Computed values

tetragonal Ta-W compound Ta4W5 (No. 139) by optB88-vdW => N(E) within ~0.4 eV of E_F 0.661 states/eV per atom
tetragonal BaPtSi3 (barium platinum silicide) (No. 107), Ag_Pt center, 1/5 substitution by DFT (PBEsol) => substitution energy E_sub 2.0 eV
SrPdP (P-6m2), neutral Sr vacancy, 24-atom cell by HSE06 hybrid DFT => N(E) within ~0.4 eV of E_F 0.424 states/eV per atom
cubic CoNaK2N6O12 (No. 202), neutral Va_N center, 44-atom host supercell by r2SCAN meta-GGA => average outward movement of the atoms coordinating the defect site -0.605 Å, largest displacement of a host atom 1.052 Å
monoclinic Sc5In2GaN8 (scandium indium gallium nitride) (No. 8), neutral Va_N center (site 6 of 8), 32-atom supercell, referenced to the pure elements by r2SCAN meta-GGA => defect formation energy 3.0 eV
monoclinic Si3Ge4 (No. 12) by DFT (PBEsol) => E_f 0.0 eV atom⁻¹
rhombohedral Ca-Rh-Al compound Ca2Rh3Al (No. 166), In_Al center, 1/4 substitution by r²SCAN+SOC => N(E) within ~0.4 eV of E_F 0.621 states/eV per atom
monoclinic Sr5CaO6 (strontium calcium oxide) (No. 12) by r2SCAN meta-GGA => cell parameter a 6.251 Å, b 10.83 Å, unit-cell parameter c 6.246 Å, angle between the a and c axes of the conventional cell 109.5 °
La3CrAl3Ge2 (P-62m), (10-10) surface, 18.6 Å film by r2SCAN meta-GGA => average nearest-neighbor distance ⟨d_NN⟩ 2.847 Å, film thickness measured between the outermost atomic centers 17.73 Å, shortest interatomic distance 2.686 Å
orthorhombic Co-Ni-In compound Co3Ni3In2 (No. 69) by SevenNet-0 (machine-learned potential) => average volume per atom 13 Å³/atom
orthorhombic SnSi4 (tin silicide) (No. 44), Pb_Sn center, 1/10 substitution by HSE06 hybrid DFT => substitution energy E_sub 0.7 eV
monoclinic LaTaO4 (P21/c), Sc substituting for Ta, 1 in 4 by mBEEF (remark: doubtful: it includes the strain energy of another functional's geometry) => substitution energy E_sub 3.5 eV
Hf3VN4 (Pm-3m) by DFT (PBEsol) (remark: not the ground state) => N(E) within ~0.4 eV of E_F 0.421 states/eV per atom, DOS spin polarization near E_F 29.13 %, arithmetic mean of the Voigt and Reuss shear moduli 166.5 GPa, Hill-averaged Young's modulus 414.2 GPa, largest single-site spin moment (m_max) 1.390 Bohr magnetons, mixing energy relative to HfN and VN in the Fm-3m structure 39.71 meV atom⁻¹
MgCu4P2 (magnesium copper phosphide), (001) slab, film thickness ~9 Å, plane indexed on the ordered lattice by DFT (PBEsol) => cell parameter a 10.02 Å, b 10.02 Å, average nearest-neighbor distance ⟨d_NN⟩ 2.308 Å, thickness between the outermost atoms 7.826 Å
orthorhombic Cu2ZnAlTe4 (copper zinc aluminum telluride) (No. 42) by r²SCAN-L => N(E) within ~0.4 eV of E_F 0.469 states/eV per atom
B-Nb2O5 by DFT (PBEsol) => E_f -2.7 eV atom⁻¹; vs experiment: Nb2O5 (phase not stated): formation enthalpy = -463.2 kcal/mol (298 K)